DFT results

DFT (r2SCAN) predicts that monoclinic V₁₀Fe [#12] has an avg. Bader vol. (V) of 12.7 Å³ and an avg. Bader vol. (Fe) of 16.1 Å³.
r2SCAN+rVV10 gives trigonal Rb₂GdYSe₄ [#164] an avg. Bader vol. (Rb) of 28.2 Å³, an avg. Bader vol. (Gd) of 17.6 Å³, an avg. Bader vol. (Y) of 15.4 Å³ and an avg. Bader vol. (Se) of 38.3 Å³.
r2SCAN+U predicts that monoclinic NiSn(SO₄)₂ [#12] has an avg. Bader vol. (Ni) of 8.7 Å³, an avg. Bader vol. (Sn) of 20.1 Å³, an avg. Bader vol. (S) of 3.5 Å³ and an avg. Bader vol. (O) of 14.5 Å³.
DFT (r2SCAN) gives Sc3MnAl3Ge2 [P-62m] an avg. Bader vol. (Sc) of 11.7 Å³, an avg. Bader vol. (Mn) of 24.6 Å³, an avg. Bader vol. (Al) of 12.8 Å³ and an avg. Bader vol. (Ge) of 29.3 Å³.
DFT (r2SCAN) gives Zn2SnTa2O8 [C2/c] an avg. Bader vol. (Zn) of 9.8 Å³, an avg. Bader vol. (Sn) of 18.5 Å³, an avg. Bader vol. (Ta) of 9.4 Å³ and an avg. Bader vol. (O) of 13.4 Å³.
DFT (r2SCAN) gives orthorhombic SrAg₁₀In₂ [#69] an avg. Bader vol. (Sr) of 19.7 Å³, an avg. Bader vol. (Ag) of 20.2 Å³ and an avg. Bader vol. (In) of 20.1 Å³.
r2SCAN+rVV10 predicts that rhombohedral KTaI₃Cl₃ [#160] has an avg. Bader vol. (K) of 24.6 Å³, an avg. Bader vol. (Ta) of 12.3 Å³, an avg. Bader vol. (I) of 48.1 Å³ and an avg. Bader vol. (Cl) of 33.4 Å³.
DFT (r2SCAN) gives monoclinic YZrNbN₃ [#11] an avg. Bader vol. (Y) of 12.4 Å³, an avg. Bader vol. (Zr) of 11.6 Å³, an avg. Bader vol. (Nb) of 12.9 Å³ and an avg. Bader vol. (N) of 12.5 Å³.
DFT (r2SCAN) predicts that monoclinic Y₄Mo₂Al₃C₃ [#15] has an avg. Bader vol. (Y) of 15.2 Å³, an avg. Bader vol. (Mo) of 17.4 Å³, an avg. Bader vol. (Al) of 24.6 Å³ and an avg. Bader vol. (C) of 14.5 Å³.
DFT (r2SCAN) gives tetragonal Zr₂Ir₄GaSi₃ [#115] an avg. Bader vol. (Zr) of 14.2 Å³, an avg. Bader vol. (Ir) of 22.9 Å³, an avg. Bader vol. (Ga) of 11.6 Å³ and an avg. Bader vol. (Si) of 9.4 Å³.
DFT (r2SCAN) gives tetragonal LaRuIrGa₂ [#119] an avg. Bader vol. (La) of 20.9 Å³, an avg. Bader vol. (Ru) of 20.0 Å³, an avg. Bader vol. (Ir) of 22.8 Å³ and an avg. Bader vol. (Ga) of 15.2 Å³.
r2SCAN+U+rVV10 gives Tl3W2Cl9 [P63/mmc] an avg. Bader vol. (Tl) of 30.6 Å³, an avg. Bader vol. (W) of 14.1 Å³ and an avg. Bader vol. (Cl) of 27.2 Å³.
r2SCAN+rVV10 predicts that tetragonal GdOAt [#129] has an avg. Bader vol. (Gd) of 16.1 Å³, an avg. Bader vol. (O) of 12.9 Å³ and an avg. Bader vol. (At) of 47.0 Å³.
r2SCAN+rVV10 gives cubic BaSrAuSb [#216] an avg. Bader vol. (Ba) of 27.1 Å³, an avg. Bader vol. (Sr) of 20.8 Å³, an avg. Bader vol. (Au) of 36.4 Å³ and an avg. Bader vol. (Sb) of 45.1 Å³.
DFT (r2SCAN) gives In2Ga2Al [P4/mbm] an avg. Bader vol. (In) of 24.0 Å³, an avg. Bader vol. (Ga) of 21.0 Å³ and an avg. Bader vol. (Al) of 17.6 Å³.
r2SCAN+rVV10 gives rhombohedral InSn₄Te₅ [#166] an avg. Bader vol. (In) of 24.0 Å³, an avg. Bader vol. (Sn) of 25.5 Å³ and an avg. Bader vol. (Te) of 37.1 Å³.
DFT (r2SCAN) gives NaYbMo2O8 [I-4] an avg. Bader vol. (Na) of 7.8 Å³, an avg. Bader vol. (Yb) of 12.0 Å³, an avg. Bader vol. (Mo) of 9.5 Å³ and an avg. Bader vol. (O) of 13.6 Å³.
DFT (r2SCAN) gives Rh2Ir2Pt [P-3m1] an avg. Bader vol. (Rh) of 13.5 Å³, an avg. Bader vol. (Ir) of 14.4 Å³ and an avg. Bader vol. (Pt) of 15.4 Å³.
DFT (r2SCAN) predicts that Mg2Ag8In [Imm2] has an avg. Bader vol. (Mg) of 6.6 Å³, an avg. Bader vol. (Ag) of 21.2 Å³ and an avg. Bader vol. (In) of 19.9 Å³.
DFT (r2SCAN) predicts that trigonal KCdAu₃(CN)₆ [#149] has an avg. Bader vol. (K) of 20.7 Å³, an avg. Bader vol. (Cd) of 14.9 Å³, an avg. Bader vol. (Au) of 26.9 Å³, an avg. Bader vol. (C) of 11.9 Å³ and an avg. Bader vol. (N) of 21.2 Å³.
DFT (r2SCAN) gives monoclinic FeRhAs₄ [#10] an avg. Bader vol. (Fe) of 10.9 Å³, an avg. Bader vol. (Rh) of 15.8 Å³ and an avg. Bader vol. (As) of 17.8 Å³.
r2SCAN+rVV10 gives tetragonal BaZr₂Bi₂ [#139] an avg. Bader vol. (Ba) of 29.2 Å³, an avg. Bader vol. (Zr) of 21.6 Å³ and an avg. Bader vol. (Bi) of 41.9 Å³.
DFT (r2SCAN) gives BaIrPdGe2 [I-4m2] an avg. Bader vol. (Ba) of 26.9 Å³, an avg. Bader vol. (Ir) of 22.9 Å³, an avg. Bader vol. (Pd) of 19.0 Å³ and an avg. Bader vol. (Ge) of 20.8 Å³.
r2SCAN+U predicts that tetragonal MnCrNbO₆ [#102] has an avg. Bader vol. (Mn) of 6.7 Å³, an avg. Bader vol. (Cr) of 7.7 Å³, an avg. Bader vol. (Nb) of 8.8 Å³ and an avg. Bader vol. (O) of 11.6 Å³.